Simulation summary

TlReOCl4 in C2/m; r²SCAN+rVV10; electron effective mass m* 0.80 m_e
triclinic K₂HgMnCl₆ in P1̄; r²SCAN+U+rVV10; electron effective mass m* 0.51 m_e
monoclinic Cs₆BrF₅ in C2/m; r²SCAN+rVV10; electron effective mass m* 0.42 m_e
La5AgTi2O7S5 in Pnma; r2SCAN meta-GGA; electron effective mass m* 3.80 m_e
cubic PbMg₆O₈ in Fm3̄m; r2SCAN meta-GGA; electron effective mass m* 0.39 m_e
trigonal KNiAsF₆ in P3; r²SCAN+U; electron effective mass m* 14.00 m_e
C8H7F3O6PbS in P-1; r²SCAN+rVV10; electron effective mass m* 4.90 m_e
monoclinic Cs₂BaPb₂S₄ in C2/m; r²SCAN+rVV10; electron effective mass m* 0.47 m_e
Cs2RbInO3 in C2/m; r²SCAN+rVV10; electron effective mass m* 0.43 m_e
rhombohedral Tl₃Tm₃US₈ in R3̄m; r²SCAN+rVV10; electron effective mass m* 3.80 m_e
YbSi2O2N2 in P1; r2SCAN meta-GGA; electron effective mass m* 0.61 m_e
rhombohedral KNiP₃O₉ in R3; r²SCAN+U; electron effective mass m* 24.00 m_e
rhombohedral Ac₂ZrP₂N₆ in R3̄m; r2SCAN meta-GGA; electron effective mass m* 0.71 m_e
monoclinic LaTmS₃ in P2₁/m; r2SCAN meta-GGA; electron effective mass m* 0.50 m_e
orthorhombic KAuPaTe₃ in Cmcm; r²SCAN+rVV10; electron effective mass m* 6.10 m_e
monoclinic AgMnF₄ in P2₁/c; r²SCAN+U; electron effective mass m* 3.50 m_e
SrCuSeF in P4/nmm; r2SCAN meta-GGA; electron effective mass m* 0.30 m_e
monoclinic Cs₂TlYBr₆ in P2₁/c; r²SCAN+rVV10; electron effective mass m* 0.94 m_e
monoclinic Sr₄LaMn₅O₁₃ in Pm; r²SCAN+U; electron effective mass m* 1.40 m_e
tetragonal Ba₂CrHfO₆ in I4/mmm; r²SCAN+U; electron effective mass m* 0.80 m_e
Cs2AgP2O7 in Cc; r2SCAN meta-GGA; electron effective mass m* 6.30 m_e
orthorhombic Au₂GeS₃ in Cmc2₁; r²SCAN+rVV10; electron effective mass m* 0.44 m_e
rhombohedral Sr₃YbIrO₆ in R3̄c; r2SCAN meta-GGA; electron effective mass m* 11.00 m_e
Li2GeMoN4 in I-4; r2SCAN meta-GGA; electron effective mass m* 0.65 m_e
C5H6N2O2S in P-1; r²SCAN+rVV10; electron effective mass m* 3.60 m_e
K2HfSe3 in C2/m; r²SCAN+rVV10; electron effective mass m* 1.30 m_e
starkeyite (MgSO₄·4H₂O); r²SCAN+rVV10; electron effective mass m* 0.52 m_e
C9H19O5P in P-1; r²SCAN+rVV10; electron effective mass m* 1.00 m_e
orthorhombic BeC₄O₄·4H₂O in Cmcm; r²SCAN+rVV10; electron effective mass m* 1.80 m_e
monoclinic NaAgBe₂F₆ in C2/c; r2SCAN meta-GGA; electron effective mass m* 0.68 m_e
tetragonal Cu₂FeSiSe₄ in I4̄2m; r2SCAN meta-GGA; electron effective mass m* 4.10 m_e
trigonal CsDyGeBr₆ in P312; r²SCAN+rVV10; electron effective mass m* 1.80 m_e